rhombohedral KYF4 [R-3m] / PBEsol / bulk modulus: 53 GPa
C40 NbSi2 [P6222], As substituting for Si, 16.7% As / WC / density of states within about 0.4 eV of the Fermi level: 0.312 states/eV per atom